First-principles data

crystal, space group, theory, Debye temperature ΘD from the average sound velocity [K]
Au3Ag2Sn2, C2/m, DFT-PBEsol, 136.6
La3AlO, Cmcm, DFT-PBEsol, 245.8
La2AuSi2, C2/m, PET-OMAD-S (machine-learned potential), 253.2
Ra4Mg4SbP3H4, P3m1, PET-MAD-S 1.6 (machine-learned potential), 215.3